Simulation summary

With rev-vdW-DF2//r2SCAN+rVV10, we obtain for the reaction O-H* + Ru(tmm)(CO)3 → O-Ru(CO)3(tmm·H)* (Ru(tmm)(CO)3 = tricarbonyl(trimethylenemethane)ruthenium) at a full inhibitor layer of 1,2,4-triazole (bound by triazole + OH* → C2H2N3* + H2O; 3.4 per nm²) on amorphous SiO2 surface bearing 4.1 OH groups per nm² (supercell area of 1.45 nm²) (remark: not checked against measurements; an unconfirmed saddle; one patch of a glass that a learned potential made; the slab has a lower form) a transition-state energy (relative to the separated reactants) of 1.62 eV, an activation barrier (from the adsorbed state) of 2.13 eV and a shift of the transition-state energy by the inhibitor (inhibited less uninhibited surface, each at its best site) of 1.38 eV.